Simulation summary

DFT-PBEsol gives the band of the antisymmetric N-H stretch of NH2 bonded to Si (one mode per cell) at the reacting site after the step NH3(g) → NH2* + H* (at the two atoms of one dimer (bare Si and bare Si)) on clean Si(001)-2×1 (2.4 nm² cell) (remark: the product may have lower forms) a harm. freq. of 3529 cm⁻¹. rev-vdW-DF2 predicts that the band of the Si-O stretch of O bonded to Hf and Si (one mode per cell) at the reacting site after the step O-H* + Hf(NEtMe)4 → O-Hf(NEtMe)3* + HNEtMe on OH-terminated amorphous SiO2 (4.1 OH nm⁻²) (1.5 nm² cell) (remark: such values missed their lab check in r2SCAN+rVV10; one small patch, and a learned potential made the glass; the product may have lower forms) has a harm. freq. of 1039 cm⁻¹. DFT-PBEsol predicts that the band of the rock of NH2 bonded to Si (2 modes per cell) at the reacting site before the step N-H* + SiMe3Cl → N-SiMe3* + HCl on β-Si3N4(0001) with NH2 and NH coverages of 6.0 and 6.0 nm⁻² (1.5 nm² cell) (remark: such values missed their lab check in r2SCAN+rVV10) has an intensity-weighted band center in the harmonic approximation of 869 cm⁻¹.